Al-terminated fluorite AuAl2(111) with a flat, clean surface, slab cut with (Au) as the second layer, 0.87 Å beneath the top one, primitive surface mesh | PBEsol+SOC + Boltzmann transport (remark: the same calculation in r2SCAN missed its lab check on pure metals) | complement of the specularity parameter, 1 - p (0 for specular scattering) 0.593 | excess resistivity × film thickness per surface, thick-film limit 13.95 μΩ cm nm | pre-relaxation diffuseness 1 - p of electron scattering (0 if perfectly specular) 0.599 | excess resistivity × film thickness per surface, thick-film limit, assuming completely diffuse surface scattering 23.54 μΩ cm nm
O/Al(111) (fcc) with one O adatom per cell, slab cell with in-plane area A = 111 Å^2 | r2SCAN + Boltzmann transport (remark: this method missed its lab check) | complement of the specularity parameter, 1 - p (0 for specular scattering) 0.629 | excess resistivity × film thickness per surface, thick-film limit 5.96 μΩ cm nm | diffuse scattering cross-section per defect, σ_diff 16.9 Å² | Δ(ρt) relative to the clean surface, per defect per nm² 1.60 μΩ cm nm
fcc Ir(100) under a thin melt-quenched SiC layer, layer of 44 atoms per nm², mean of 2 samples, 118 Å² surface cell | LAK + Boltzmann transport (remark: the same calculation in r2SCAN missed its lab check; a learned potential made the layer) | complement of the specularity parameter, 1 - p (0 for specular scattering) 0.713 | excess resistivity × film thickness per surface, thick-film limit 5.35 μΩ cm nm
N/NiAl(111) (CsCl type, Al termination, 1 adatom/cell), slab cell with in-plane area A = 128 Å^2 | r2SCAN + Boltzmann transport (remark: this method missed its lab check on pure metals) | complement of the specularity parameter, 1 - p (0 for specular scattering) 0.837 | excess resistivity × film thickness per surface, thick-film limit 13.21 μΩ cm nm | diffuse scattering cross-section per defect, σ_diff 7.9 Å² | Δ(ρt) relative to the clean surface, per defect per nm² 1.25 μΩ cm nm